Calculated properties

formula & space group & system & method & remark & EA [eV] & experimental value \\
\hline
Cd7ZnTe8 & F-43m & (110) facet, terminated by Te over half a plane of Cd4Te2 and Cd3ZnTe4, from the bulk band edges & r2SCAN+rVV10 & - & 4.5 & - \\
rock-salt gallium mononitride & Fm-3m & (100) facet, terminated by GaN over GaN, from the bulk band edges & HSE06 & - & 3.3 & GaN (P63mc): electron affinity = 4.1 eV (n-type) \\
SrP2 & P21/c & (11-1) facet, terminated by P over P and Sr, from the bulk band edges & HSE06 & - & 2.4 & - \\
stannite Cu2CdSnS4 & I-42m & (001) surface, ending in half a plane of Cu over 2 S, from the bulk band edges & r2SCAN & - & 4.7 & - \\
chalcopyrite GaAlP2 & - & (101) facet, terminated by half a plane of P over Ga, P and Al, from the bulk band edges & r2SCAN & - & 3.3 & - \\
Mg2Ti3O8 & C2/m & (110) facet, terminated by O over O and MgTi, from the bulk band edges & r2SCAN & - & 4.2 & - \\
CsCN3O6 & P21/c & (001) facet, terminated by O (out of NO) over N (out of NO), O, NO, O, CsC, O, N, 2 O, N, O, CsC, O, NO, O, NO, NO and O, from the bulk band edges & r2SCAN & - & 4.5 & - \\
Cd2BeO3 & Cmc21 & (110) facet, terminated by O over Cd, from the bulk band edges & r2SCAN & - & 4.4 & - \\
Ba6Mg7F26 & Immm & (001) facet, terminated by Mg over 4 F and 3 Ba, from the bulk band edges & HSE06 & - & 0.0 & - \\
Hg3ZnS4 & P-43m & (100) surface, ending in half a plane of Hg over 2 S, from the bulk band edges & r2SCAN+rVV10 & - & 5.2 & - \\
Bi2NiTiO6 & R3 & (11-20) facet, terminated by 2 O over O, from the bulk band edges & HSE06 & - & 3.5 & - \\
Cu2(PO4)F & C2/c & (10-1) surface, ending in O over O and Cu, from the bulk band edges & r2SCAN & - & 5.8 & - \\
LaMo2SbO9 & C2/c & (10-1) surface, ending in Sb over half a plane of O, O, O, Mo, half a plane of O and MoO, from the bulk band edges & HSE06 & - & 3.1 & - \\
CaTiF5 & C2/c & (110) facet, terminated by F over F and F, from the bulk band edges & HSE06 & - & 4.5 & - \\
Ru2CrGe & Fm-3m & (111) surface, ending in Ge over Ru, from the bulk band edges & HSE06 & - & 4.2 & - \\
Bi2MoO6 & Pca21 & (100) facet, terminated by O (out of 3 O) over 2 O (out of 3 O) and O, from the bulk band edges & HSE06 & - & 4.6 & - \\
PdAs2O6 & P-31m & (10-10) surface, ending in 2 O over As, from the bulk band edges & HSE06 & - & 7.1 & - \\
orthorhombic La2TiO5 & - & (101) facet, terminated by O over Ti, from the bulk band edges & r2SCAN & - & 1.9 & - \\
C20H26CoF8N4O10 & P-1 & (100) surface, ending in H over H (out of OH), C, CH, half a plane of H, N, C (out of CH2), N (out of CN), H, half a plane of C4H4, C (out of CN), 2 H (out of CH2), half a plane of H, H, 2 H, O (out of OH), 2 O and F, from the bulk band edges & HSE06 & - & 0.2 & - \\
Ba4P2O & Cmce & (010) facet, terminated by Ba over P, from the bulk band edges & HSE06 & - & 1.8 & - \\
Rb2SiAs2 & Ibam & (110) facet, terminated by Rb over As, from the bulk band edges & r2SCAN+rVV10 & The ionisation energy lies outside the usual range, so it may be wrong & 0.4 & - \\
AgZn2AlS4 & I-42m & (001) facet, terminated by half a plane of Zn over 2 S, from the bulk band edges & r2SCAN & - & 3.5 & - \\
NaGe3P3 & Pmc21 & (011) facet, terminated by Na over P, from the bulk band edges & r2SCAN & - & 3.2 & - \\
VSiO(PO4)2 & P4/ncc & (100) facet, terminated by half a plane of O over P, half a plane of O, O, O, VSiO, O, O, 2 O, P, P, 2 O and O, from the bulk band edges & HSE06 & - & 5.8 & - \\
CuGa4AlTe8 & P-42m & (001) facet, terminated by half a plane of Cu over 2 Te, from the bulk band edges & r2SCAN+rVV10 & - & 4.5 & - \\
Cu2GeTeS2 & Imm2 & (010) surface, ending in Cu over S, from the bulk band edges & r2SCAN & - & 4.2 & - \\
KC6HO4Cl2·2H2O & P21/c & (100) facet, terminated by half a plane of H over O, from the bulk band edges & r2SCAN+rVV10 & - & 4.4 & - \\
Nb4O5 & P42/nmc & (201) facet, terminated by 2 O over O, 2 O and Nb, from the bulk band edges & r2SCAN & - & 3.8 & - \\
Ba4Hf3O10 & I4/mmm & (001) facet, terminated by O over Ba, from the bulk band edges & HSE06 & - & -0.5 & - \\
tetragonal silver tantalate & - & (100) facet, terminated by O over AgTaO, from the bulk band edges & HSE06 & - & 4.0 & - \\
KSrPS4 & Pnma & (210) facet, terminated by K over S, from the bulk band edges & r2SCAN+rVV10 & - & 2.3 & - \\
Nb2SiTe4 & P21/c & (001) facet, terminated by 2 Te over Nb2Si, from the bulk band edges & r2SCAN+rVV10 & - & 4.3 & - \\